RbHgIF₂ (P2₁/m, #11) was studied in r2SCAN shifted to the HSE06 gap+SOC, where its n(0) equals 1.79, its electronic part of the relative permittivity (εel) equals 3.21, its refractive index at a wavelength of 589 nm equals 1.84, its birefringence in the long-wavelength limit equals 0.262, its optical birefringence at 589 nm equals 0.307 and its Abbe number equals 19.
Zn2BeWN4 (Pmn21) was studied in HSE06, where its computed direct band gap equals 4.01 eV, its computed electronic band gap Eg with SOC included equals 3.89 eV and its computed smallest direct gap including spin–orbit coupling (SOC) equals 3.96 eV.
Zr₂FeNiSb₂ (I4̄2d, #122) was studied in r2SCAN, where its electron DOS effective mass equals 1.5 m_0, its conduction band effective density of states Nc at room temperature equals 4.6e+19 per cm³, its energy distance from the lowest conduction band to the next equals 0.00 eV, its mh equals 1.9 m_0, its hole DOS effective mass equals 6.7 m_0 and its 300 K effective density of valence-band states NV equals 4.4e+20 per cm³.
CsPdHCl6 (P-1) was studied in r2SCAN+rVV10, where its average atomic basin volume of cesium from Bader analysis equals 36.4 Å3, its average atomic basin volume of palladium from Bader analysis equals 12.6 Å3, its average atomic basin volume of hydrogen from Bader analysis equals 2.4 Å3 and its average atomic basin volume of chlorine from Bader analysis equals 28.4 Å3.
Within r2SCAN+rVV10, NaTlCaBr₄ (Imma, #74) is found to have an average QTAIM charge of Na of 0.88 e, an average QTAIM charge of Tl of 0.69 e, an average QTAIM charge of Ca of 1.57 e and an average QTAIM charge of Br of -0.78 e.
TlLaSiSe₄ (P2₁/m, #11) was studied in r2SCAN+rVV10, where its number of electrons in occupied 3p states per Si atom equals 2.3, its number of electrons in occupied 4p states per Se atom equals 4.5 and its band center ε_4p − E_VBM of occupied Se states equals -1.93 eV.
Within r2SCAN+rVV10, K₂AgAs (Cmcm, #63) is found to have an energy separation between the two highest valence bands of 0.23 eV.
Within r2SCAN, SrLa₃In₂ (Pmm2, #25) (remark: metallic, and in good metals electrons carry most of the heat) is found to have a B/G of 1.81, a vl of 3.34 km s⁻¹, a speed of sound (transverse waves) of 1.88 km s⁻¹, a Debye sound velocity vD of 2.10 km s⁻¹, a θ_Debye of 193 K and an amorphous limit of the lattice thermal conductivity of 0.38 W m-1 K-1.
Within r2SCAN+SOC, C₆H₈Cu₂Mo₃N₆O₁₀ (P1̄, #2) is found to have a valence-band spin splitting of 0.00 meV, a linear spin-splitting coefficient for holes of 0.00 eV Å, a spin-orbit-induced spin splitting in the conduction band of 0.00 meV and a spin-splitting coefficient α for conduction electrons of 0.00 eV Å.
C16H20FNO2 (P1) was studied in r2SCAN+rVV10, where its energy separation between the two highest valence bands equals 0.05 eV.
Within r2SCAN, Y2RuRh (P4/mmm) is found to have an Y 4d projected DOS at the Fermi level (states/eV per Y atom) of 0.33, a Ru 4d projected DOS at the Fermi level (states/eV per Ru atom) of 0.40 and a Rh 4d projected DOS at the Fermi level (states/eV per Rh atom) of 0.37.
Sr₃LaMn₄O₁₂ (Pmm2, #25) was studied in r2SCAN+U, where its Vzz at the La nucleus equals 1.81 ×10²¹ V/m², its (Vxx − Vyy)/Vzz at the La site equals 0.53, its La quadrupolar coupling constant CQ (absolute value) equals 9.03 MHz and its highest La NQR frequency equals 1.88 MHz.